Simulation summary

r2SCAN with semicore states run on am-InGaZnO4, Ga atom (bonded to 4 O at 1.78 to 1.90 Å), undefected host, quenched structure no. 3 (remark: such values missed their lab check; a learned potential made the glass) finished: quadrupole interaction constant C_Q of the ⁷¹Ga nucleus = 18.0 MHz
r2SCAN+rVV10 run on a 5-layer stack of WS2 in AbA BcB AbA BcB CbC stacking, sites lettered from the bottom, anions in capitals finished: fixed lattice constant (a = a_monolayer) = 3.173 angstrom